NaTaOCl₄ (space group C2/m), 2D slab, 1 layer by HSE06+D3 (remark: doubtful) → me* 0.97 m₀
ordered CdI₁.₂₅Br₀.₇₅ (space group Pm) by rVV10 (remark: doubtful: it relaxed to a cell whose proportions differ from the given one's by over 8%) → me* 0.21 m₀
SrYAgSe₃ (space group P2₁/m) by r2SCAN → me* 0.45 m₀
Sr₂Zn₃O₅ (space group Immm) by r2SCAN+D3(BJ) → me* 0.33 m₀
Hf₂ZrSnS₈ (space group C2/m) by rVV10 → me* 0.55 m₀
TlCuBiCl₆ (space group C2) by r2SCAN+rVV10 → me* 2.41 m₀
Sr₂MgBi₂ (space group Cmc2₁) by r2SCAN → me* 0.09 m₀
Mg₃Se₂Te (space group Cc) by MGGAC (remark: doubtful) → me* 0.41 m₀
InAl3P2SbAs (space group Cm) by r2SCAN → me* 0.17 m₀
BiSb₃P₄S₄ (space group P1) by vdW-DF-cx → me* 0.35 m₀
RbAgHgSe₂ (space group C2/m) by r2SCAN+D4 → me* 0.13 m₀
SrCu₂SiS₄ (space group I-42m) by r2SCAN (remark: doubtful) → me* 0.51 m₀
Bi₄Sb₂Se₄Te₅ (space group Cm), 2D slab, 2 layers by LDA → me* 0.10 m₀
α-PbO2-type GeO2 (space group Pbcn) by SCAN → me* 0.24 m₀
Cs₃K₂LiBi₂ (space group R-3m) by rev-vdW-DF2 → me* 0.11 m₀
tritin tetroxide (Sn₃O₄) (space group P2₁/c) by r2SCAN+rVV10 → me* 0.52 m₀